With HSE06, we obtain for P on S's site in free-standing monolayer MoS2 (2H) under 4% biaxial tension (remark: such sites, shapes and spins missed their lab check) a distance from the P atom to its nearest neighbour, Mo (charge -1) of 2.46 Å and a Bader charge of the P atom (charge -1) of -0.46 e.
Calculations on the reaction In(N2H4)* + N2H4(g) → In(N2H4)2* at a top In atom (originally bonded to 6 F) on InF3(01-12) surface (1.17 nm² supercell) with HSE06-D3(BJ)//r²SCAN+rVV10 (remark: not checked against measurements; a state may be metastable) yield a reaction energy of the ligand's uptake of -1.17 eV.
Calculations on a Ga atom (bonded to 5 O; 3.04 Å from the defect) at interstitial H (charge -1; as H on metal; nearest metals Ga at 1.7 Å, In at 1.9 Å, Ga at 3.0 Å, In at 3.2 Å and In at 3.4 Å) in amorphous In-Ga oxide (In:Ga = 2:1) with r2SCAN (remark: not checked against measurements; a learned potential made the glass; the structure isn't a minimum in HSE06; usually not the lowest form at this charge; without the cell's charged background, about 0.2 eV higher per unit of positive charge; with the core hole its sign may differ) yield an initial-state Ga 1s binding-energy shift (relative to its element's mean in the defect-free film) of -0.24 eV and an initial-state Ga 1s binding-energy shift (relative to the same atom without the defect) of -0.16 eV.
Calculations on interstitial W in BiSbTe3 (P2/m) (an ordered alloy, with the pure elements as reservoirs) with rev-vdW-DF2 with HSE06 band edges (remark: an unsure finite-size correction; a lower state may be missing; not checked against measurements) yield a formation energy with Fermi level in mid gap of 2.99 eV and a most stable charge with Fermi level in mid gap of 0.00 e.
Calculations on the polar Pca2₁ phase of HfO2 doped with C on 3.12% of anion sites and compensated by vacancies on 3.12% of O sites (σ = 0, Hf32C2O60 simulation cell, monodomain, direction 1 = longest axis, direction 3 = +P defined from the fluorite structure) with HSE06 (remark: not checked against measurements) yield a piezoelectric constant e33 of -1.14 C/m², a piezoelectric constant e31 of -1.60 C/m², a piezoelectric constant e32 of -1.05 C/m², a piezoelectric constant e15 of -0.11 C/m² and a piezoelectric constant e24 of 0.63 C/m².
With rev-vdW-DF2, we obtain for the band of the antisymmetric C-H stretch of CH3 bonded to N (the higher in wavenumber of 2 such; 5 modes per cell) at the reacting site after the step O-H* + HfCp(NMe2)3 → O-Hf(NMe2)3* + CpH on Q³ α-cristobalite SiO2(101) surface (4.9 SiOH nm⁻²) (1.6 nm² surface cell) (remark: the product may have lower forms) a mean length of the stretching bonds of 1.103 Å.
Calculations on O segregant at the N-terminated Ir(111)/TiN(111) coincidence interface (one solute atom per 1.02 nm², with TiN strained 0.8% and 0.8% to fit a 16:13 surface-cell match at 13.9° rotation) with r2SCAN (remark: this method missed its lab check; an idealized interface, with no sites tried inside the TiN) yield a Rice-Wang change in the work of separation per solute atom (negative if embrittling) (solute on the Ir fracture surface) of -2.02 eV and a change in the work of separation per area (solute on the Ir fracture surface) of -0.32 J/m².
Calculations on migration of the Mn interstitial in trinickel silicide (Ni3Si) (Pm-3m) with r2SCAN yield a Bader charge of Mn (at the transition state) of 0.23 e, a magnetic moment of Mn (at the transition state) of 2.63 μB, a relaxation volume (at the transition state) of 22.4 Å³, a shortest Mn-Ni distance (at the transition state) of 2.11 Å and a shortest Mn-Si distance (at the transition state) of 2.24 Å.
With HSE06 on r²SCAN geometries, we obtain for an O atom (bonded to 1 In and 2 Zn; 2.55 Å from the defect) at an O vacancy with one H 3.6 Å away (charge -1; as H on metal; the missing O was bonded to 1 In and 3 Zn; the metals nearest to the vacant site are In at 2.0 Å, Zn at 2.1 Å, In at 2.4 Å, In at 2.6 Å and Zn at 3.1 Å) in indium zinc oxide (amorphous, 1 In per 1 Zn) (remark: such values missed their lab check; a learned potential made the glass; it may ionize in a larger cell; metals trap two of the electrons, and in HSE06 such forms are almost never as stable as charge +1) a quadrupole coupling C_Q of ¹⁷O of -4.88 MHz.
With r²SCAN on HSE06 geometries, we obtain for the La–H complex (La_Hf–H_i) in hafnia (HfO2) (Pca2_1) (charge -1, spin 1/2, about C1 symmetry, nucleus: O with 4 Hf at 2.13 to 2.23 Å and 1 H at 2.30 Å, 2.3 Å from the atom with the most spin) (remark: this charge is never the stable one; the electron may be partly the host's own) a quadrupole coupling eQVzz/h of ¹⁷O of -1.35 MHz and a net spin on the atom (in its Voronoi cell) of 0.035 electrons.
Calculations on SiH2(NEt2)2 adsorbed on hydroxylated β-Ga2O3(010), with 5.8 terminal OH and 5.8 bridging OH per nm² (non-dissociative adsorption, θ = 0.49 nm⁻²) with HSE06-D3//r²SCAN+rVV10 (remark: not checked against measurements; at best metastable, as a reacted form is lower in r2SCAN+rVV10) yield an adsorption energy (negative if bound) of -1.08 eV.
With harmonic transition-state theory on RPBE//rev-vdW-DF2, we obtain for the surface reaction SiI2OCH(CH3)2_ads → SiIOCH(CH3)2_ads + I_ads on C54-type TiSi2(131) terminated by both Si and Ti atoms (axis convention a < b < c) a log10 of the forward rate constant in s⁻¹ (200 °C) of 12.2, a log10 of the forward rate constant in s⁻¹ (300 °C) of 12.3, a log10 of the forward rate constant in s⁻¹ (400 °C) of 12.3 and a log10 of the backward rate constant in s⁻¹ (300 °C, per site at unit coverages) of 1.7.